Computed values

Q: What does r2SCAN+rVV10 give for Au2InBi2 (10-13) (space group #194)?
A: The surface energy per unit area is 0.60 J m⁻².